First-principles data

At the PBEsol on rescaled r2SCAN geometries level, a freestanding (11-20) thin film (t = 1.13 nm) of MoP (molybdenum phosphide) (P-6m2, no. 187) (7 atomic planes, ordered array of 5.6 H adatoms per nm² on the upper surface, at 300 K, current flow in the [1-100] direction) (remark: not checked against measurements; functionals differ widely on its moments; for the clean film: very sensitive to the Fermi level) shows a ballistic conductance relative to the clean film along the same crystal direction of 1.14.